Computed values

At the HSE06 level, MoTiFeO6 [P42nm] shows a computed electronic band gap of 1.15 eV. According to r²SCAN + spin-orbit coupling, PtY2SrO5 [P4/mbm] has a valence-band spin splitting Δ_v of 0.00 meV, a valence-band spin-splitting constant of 0.00 eV Å, a conduction-band spin splitting Δ_c of 0.00 meV and a spin-splitting parameter α of the conduction band of 0.00 eV Å. According to r²SCAN, PaPb2Li3S6 [C2/m] has an electron effective mass m_n* (density of states) of 14 m₀, a N_c at 300 K of 1.4e+21 cm^-3, a gap to the next-higher conduction band of 0.14 eV, a hole effective mass m_p* of 0.51 m₀, a valence-band density-of-states effective mass of 0.60 m₀ and an effective density of states in the valence band at 300 K of 1.2e+19 cm^-3. At the HSE06 level, WNb9O25 [P4/n] shows a largest magnitude of the magnetisation integrated over one Nb-centred atomic sphere of 0.17 μ_B. At the r²SCAN level, Ga2Ni4Ti3 [P-3m1] shows a Ti 3d partial density of states at the Fermi level per eV per Ti atom of 0.91, a Ni 3d partial density of states at the Fermi level per eV per Ni atom of 0.65, a Ga 4s partial density of states at the Fermi level per eV per Ga atom of 0.020 and a Ga 4p partial density of states at the Fermi level per eV per Ga atom of 0.27. At the r²SCAN level, IrZnB [P21/m] shows an iridium 5d occupation number per atom of 8.0, a centre of gravity of the occupied Ir 5d states with respect to the Fermi energy of -3.83 eV, a zinc 3d occupation number per atom of 10, a centre of gravity of the occupied Zn 3d states with respect to the Fermi energy of -7.38 eV, a boron 2p occupation number per atom of 2.6 and a centre of gravity of the occupied B 2p states with respect to the Fermi energy of -5.30 eV. According to r²SCAN+rVV10, BiCaRbCl6 [P-31c] has a principal EFG component V_zz at the Cl site of 8.17 ×10²¹ V/m², an asymmetry parameter of the electric field gradient at Cl of 0.42, a Cl quadrupolar coupling magnitude of 16.1 MHz and a Cl NQR frequency ν_NQR (highest line) of 8.31 MHz. At the r²SCAN level, Np3ScRb2O12 [R-3m] shows a spin polarization of the density of states at the Fermi level of 99 %. At the r²SCAN level, PtRhNi2Ge2 [P4mm] shows a shear modulus G of 60.9 GPa, a Young's modulus E of 166 GPa, a Poisson's ratio (μ) of 0.37, a ρ of 11.7 g/cc, a bulk modulus B of 207 GPa and a universal anisotropy index (5G_V/G_R + K_V/K_R − 6) of 0.57. According to r²SCAN+rVV10 shifted to the HSE06 gap, C13H16N4O3 [P-1] has a refractive index n (λ → ∞) of 1.69, an ε_∞ of 2.85, a RI at 589 nm of 1.72, a Δn (long-wavelength limit) of 0.282, a 589 nm birefringence of 0.313 and an Abbe number V_d of 32. According to r²SCAN+rVV10, LaRbPo2 [R-3m] has an electron mass m* in the basal (ab) plane of 0.54 m₀ and a m_e* along c of 0.71 m₀. At the r²SCAN level, Al5Cu2Ba [Immm] shows a principal EFG component V_zz at the Ba site of 7.57 ×10²¹ V/m², an asymmetry parameter of the electric field gradient at Ba of 0.32, a Ba quadrupolar coupling magnitude of 43.2 MHz, a Ba NQR frequency ν_NQR (highest line) of 22.0 MHz, a principal EFG component V_zz at the Cu site of 0.63 ×10²¹ V/m² and an asymmetry parameter of the electric field gradient at Cu of 0.82.